formula  case  theory  remark  result
gas-phase ion-pair formation e⁻ + Mg(SMe)2 → Mg(SMe)⁺ + SMe⁻ + e⁻  -  B2GP-PLYP-D3(BJ)//ωB97X-D3(BJ)  not checked against measurements  thermodynamic energy threshold E_thr at 0 K 8.45 eV
H interstitial in amorphous Ga-Zn-O (Ga:Zn = 1:2)  sample #3, 156 atoms  DD-PBE0  a learned potential made the glass; the activation energy is too high, to judge by measurements  long-range diffusion barrier relative to the most stable site, q = +1 1.67 eV
acetylacetone (enol) adsorbed on bare monoclinic ZrO2(-111)  molecularly adsorbed at 0.75 per nm²  r2SCAN+rVV10  at best metastable, as a reacted form is lower in r2SCAN+rVV10  net Bader charge of the adsorbate -0.11 e; change in vacuum level on adsorption -0.21 eV
O3 adsorbed on clean Ge(100)-(2×2), primitive cell, buckled dimers  molecularly adsorbed at 0.78 per nm²  r2SCAN+rVV10  this method missed its lab check; at best metastable, as a reacted form is lower in r2SCAN+rVV10  adsorption energy E_ads (negative = exothermic) -3.79 eV
clean (10-10) surface of AlN  C atom (in C4H12NSi; bonded to 3 H and N; one of 2 alike) of reacted SiMe2(NMe2)2 (split into C4H12NSi (on Al and N) and C2H6N (on Al)), θ = 1.08 nm⁻²  HSE06 ΔSCF on r2SCAN+rVV10 geometries  not checked against measurements; other products may be lower  C 1s core-level shift with respect to C bound to 3 H and N in gaseous bis(dimethylamino)dimethylsilane -0.07 eV
amorphous In-Zn-O with In:Zn = 1:3  Zn atom (bonded to 4 O at 1.95 to 2.02 Å) (the lower in coupling of 2 such), defect-free quenched configuration #2  LAK on r2SCAN geometries  such values missed their lab check; a learned potential made the glass  electric quadrupole interaction constant C_Q(⁶⁷Zn) -14.9 MHz
180° domain wall on the (21-30) plane in wurtzite InN  an IDB* broken by a kink at every 2.5 cells, which steps forward by shifting these kinks along, with both directions across the polar axis strained by +4%  r2SCAN+rVV10  one structure has almost no gap  In mean bond length (domain interior) 2.195 angstrom; mean bond length d_av of In in the domain-wall layer 2.196 angstrom; mean In bond length at the transition state for domain-wall motion 2.205 angstrom
transition state in the aqueous oxidation of the Ge-H bond of Ge(GeH3)2(SiH3)-H (a cluster model of SiGe) by peracetic acid  3 further explicit waters, etchant at 1 mol/L, one-step oxidation; at this point: Ge-O forms, H-O forms, Ge-H breaks and O-O breaks  ωB97M-V/SMD//B3LYP-D4  probably too high, as this functional overestimates saddles with a long O-O bond  Ge-H Wiberg bond order (bond to the leaving group) 0.69; partial charge on the central Ge from IAO population analysis 0.01 e; intrinsic atomic orbital (IAO) charge of the departing hydrogen 0.02 e; Wiberg index of the developing Ge···O bond 0.11